an O vacancy with added Cl near the interface of amorphous HfO2 on amorphous In2O3, 2.0 Å into the amorphous HfO2 from interface 1 by HSE06 (remark: one site in one model; includes a wider rearrangement of the stack; this method missed its lab check) => thermodynamic transition level ε(+3/+1) relative to the valence band maximum of amorphous In2O3 1.45 eV